Simulation summary

HSE06 gives near-interfacial H_i defect in an a-HfO2/a-SiO2 stack (0.4 Å from interface 2 in a-SiO2, bonded to 1 O for q = +1 and to 1 Si for q = -1) (remark: one site in one model; the H stays a proton, with its electrons on the stack's own atoms; this method missed its lab check) an isotropic 177Hf hyperfine parameter at the most spin-polarized atom in charge state 0 of 234.0 MHz.

HSE06 predicts that near-interfacial V_O in an amorphous HfO2/Al2O3 bilayer, both layers amorphous (layer: amorphous HfO2, distance from interface 2: 5.2 Å, bonded atoms: 4 Hf) (remark: one site in one model; this method missed its lab check) has an isotropic 177Hf hyperfine parameter at the most spin-polarized atom in charge state -1 of 207.0 MHz.